Calculated properties

crystal  system  functional  remark  log₁₀ of the uptake selectivity ratio, oxidized Cu over SiO2, at 250 °C
native copper oxide, modeled as Cu2O(100) with 5.6 bridging OH groups per nm², versus amorphous SiO2 with 4.1 OH groups per nm²  initial uptake of MoCl5 after the inhibitor bis(dimethylamino)dimethylsilane (100 Pa; a full layer wherever it stays), precursor at 10 Pa  transition-state theory on rev-vdW-DF2//r2SCAN+rVV10 (no better than guessing on published processes)  this method missed its lab check on sticking probabilities; first steps on ideal surfaces, not a film's selectivity; one patch of a glass that a learned potential made; the slab has a lower form; this approach missed its lab check on selectivity; uptake on oxidised Cu may be too high  9.2